DFT results

Re3FePdNi3 (P4mm) | GGA-PBEsol | magnetic moment: 0.4 μB/atom
ordered Mg₀.₅Zn₀.₂₅Hg₀.₂₅Se (Cm), -1% [100] uniaxial strain | MACE-MPA-0 (machine-learned potential) | volume: 27 Å³/atom
Sr3Fe2O4Br2 (I4/mmm), on the lattice of Sr3Fe2O4Cl2 | r²SCAN+rVV10 | magnetic moment: 0.7 μB/atom
H7 N1 Pb2 S1 (Cc) | r²SCAN+rVV10+SOC | hole mass (harmonic mean over directions): 0.724 m_e